Simulation summary

Task: estimate the GGA-PBE result for the neutral N self-interstitial in Hf7TiC4N4 (Pmm2) (32-atom host supercell, chemical potentials taken from the elemental phases) (remark: doubtful).
Answer: formation energy 3.17 eV

Q: What does GGA-PBEsol give for a neutral vacancy on the O sublattice (next to 2 Ge and 1 Sn) in SnGeO4 (Cmmm) (24-atom host supercell, chemical potentials taken from the elemental phases)?
A: The formation energy is 3.76 eV.

Q: What does DFT-LDA give for a neutral Si vacancy (4-fold site) in Ge3Si3N8 (Imm2) (28-atom cell, from the pure elements) (remark: doubtful: it includes the strain energy of another functional's geometry)?
A: The formation energy is 9.13 eV.

Task: estimate the PET-OMat-S+D3(BJ) (machine-learned potential) result for a neutral S-on-Mo antisite (next to 3 S and 3 Te) in Mo2S3Te (P3m1) (24-atom host supercell, chemical potentials taken from the elemental phases).
Answer: formation energy 3.80 eV